Ba2MgS2Br2 in No. 139, +2.4% biaxial strain parallel to (001) by MS-PBEl -> volume 31.3 Å³ per atom
ZnTiGa2 in No. 123, in the MgTiGa2 lattice by r2SCAN -> elastic Debye temperature 371.4 K